Calculated properties

KThP3O10 (space group P212121) / r2SCAN shifted to the HSE06 gap / threshold energy for direct absorption of 1 per micrometer: 7.27 eV / computed optical absorption onset relative to E_g: 0.04 eV / threshold energy for direct absorption of 10 per micrometer: 7.37 eV / 589 nm absorption coefficient due to k-conserving transitions: 0.00 per μm / maximum theoretical PV efficiency for a 0.5-micrometer-thick absorber (direct absorption only): 0.0 %
C10H15N3O8 (space group No. 1) / r2SCAN+rVV10 shifted to the HSE06 gap / threshold energy for direct absorption of 1 per micrometer: 5.77 eV / computed optical absorption onset relative to E_g: 0.01 eV / threshold energy for direct absorption of 10 per micrometer: 5.85 eV / 589 nm absorption coefficient due to k-conserving transitions: 0.00 per μm / maximum theoretical PV efficiency for a 0.5-micrometer-thick absorber (direct absorption only): 0.0 %
Na2C6O6S2Cl4·2H2O (space group No. 14) / r2SCAN+rVV10 shifted to the HSE06 gap / threshold energy for direct absorption of 1 per micrometer: 4.05 eV / computed optical absorption onset relative to E_g: 0.17 eV / threshold energy for direct absorption of 10 per micrometer: 4.27 eV / 589 nm absorption coefficient due to k-conserving transitions: 0.00 per μm / maximum theoretical PV efficiency for a 0.5-micrometer-thick absorber (direct absorption only): 0.0 %
C4CuK3N4 (space group No. 161) / r2SCAN shifted to the HSE06 gap / threshold energy for direct absorption of 1 per micrometer: 5.63 eV / computed optical absorption onset relative to E_g: 0.03 eV / threshold energy for direct absorption of 10 per micrometer: 5.73 eV / 589 nm absorption coefficient due to k-conserving transitions: 0.00 per μm / maximum theoretical PV efficiency for a 0.5-micrometer-thick absorber (direct absorption only): 0.0 %
CsIN (space group No. 12) / r2SCAN shifted to the HSE06 gap + SOC / threshold energy for direct absorption of 1 per micrometer: 4.33 eV / computed optical absorption onset relative to E_g: 0.21 eV / threshold energy for direct absorption of 10 per micrometer: 6.07 eV / 589 nm absorption coefficient due to k-conserving transitions: 0.00 per μm / maximum theoretical PV efficiency for a 0.5-micrometer-thick absorber (direct absorption only): 0.0 %
C6H8Ag5N3O11S2 (space group No. 12) / r2SCAN+rVV10 shifted to the HSE06 gap / threshold energy for direct absorption of 1 per micrometer: 3.42 eV / computed optical absorption onset relative to E_g: 0.06 eV / threshold energy for direct absorption of 10 per micrometer: 4.43 eV / 589 nm absorption coefficient due to k-conserving transitions: 0.00 per μm / maximum theoretical PV efficiency for a 0.5-micrometer-thick absorber (direct absorption only): 1.5 %
CeRbS2 (space group No. 166) / r2SCAN+rVV10 shifted to the HSE06 gap / threshold energy for direct absorption of 1 per micrometer: 3.00 eV / computed optical absorption onset relative to E_g: 0.03 eV / threshold energy for direct absorption of 10 per micrometer: 5.40 eV / 589 nm absorption coefficient due to k-conserving transitions: 0.00 per μm / maximum theoretical PV efficiency for a 0.5-micrometer-thick absorber (direct absorption only): 4.1 %
C3H10Cl2N2O4 (space group No. 2) / r2SCAN+rVV10 shifted to the HSE06 gap / threshold energy for direct absorption of 1 per micrometer: 7.81 eV / computed optical absorption onset relative to E_g: 0.26 eV / threshold energy for direct absorption of 10 per micrometer: 9.00 eV / 589 nm absorption coefficient due to k-conserving transitions: 0.00 per μm / maximum theoretical PV efficiency for a 0.5-micrometer-thick absorber (direct absorption only): 0.0 %
CsAgZnCl4 (space group P21/m) / r2SCAN+rVV10 shifted to the HSE06 gap / threshold energy for direct absorption of 1 per micrometer: 5.14 eV / computed optical absorption onset relative to E_g: 0.59 eV / threshold energy for direct absorption of 10 per micrometer: 6.04 eV / 589 nm absorption coefficient due to k-conserving transitions: 0.00 per μm / maximum theoretical PV efficiency for a 0.5-micrometer-thick absorber (direct absorption only): 0.0 %
O7Si2SnZr (space group No. 5) / r2SCAN shifted to the HSE06 gap / threshold energy for direct absorption of 1 per micrometer: 4.24 eV / computed optical absorption onset relative to E_g: 0.02 eV / threshold energy for direct absorption of 10 per micrometer: 4.57 eV / 589 nm absorption coefficient due to k-conserving transitions: 0.00 per μm / maximum theoretical PV efficiency for a 0.5-micrometer-thick absorber (direct absorption only): 0.0 %
H3NNaO3V (space group No. 173) / r2SCAN shifted to the HSE06 gap / threshold energy for direct absorption of 1 per micrometer: 5.52 eV / computed optical absorption onset relative to E_g: 0.12 eV / threshold energy for direct absorption of 10 per micrometer: 5.55 eV / 589 nm absorption coefficient due to k-conserving transitions: 0.00 per μm / maximum theoretical PV efficiency for a 0.5-micrometer-thick absorber (direct absorption only): 0.0 %
Cl5LiPa (space group No. 15) / r2SCAN+rVV10 shifted to the HSE06 gap / threshold energy for direct absorption of 1 per micrometer: 4.72 eV / computed optical absorption onset relative to E_g: 1.38 eV / threshold energy for direct absorption of 10 per micrometer: 6.43 eV / 589 nm absorption coefficient due to k-conserving transitions: 0.00 per μm / maximum theoretical PV efficiency for a 0.5-micrometer-thick absorber (direct absorption only): 0.1 %